compound & symmetry & case & method & remark & result \\
\hline
rhombohedral BePbSTe & R3m & under uniaxial strain of +2.4% in the [11-20] direction & rev-vdW-DF2 & - & volume 23.2 Å³ per atom \\
tetragonal Ti$_{2}$TaAg$_{3}$ & P4/mmm & - & DFT-PBEsol & - & volume 16.4 Å³ per atom \\
K3SbBi2O9 & P4/mmm & - & DFT-PBEsol & - & formation energy -1.30 eV per atom \\
ZrPtS$_{2}$Se$_{2}$ & - & 2D sheet, in-plane uniaxial ε = +3%, ⊥ shortest lattice translation, other dimensions kept constant & TPSS & doubtful & electron affinity 4.84 eV \\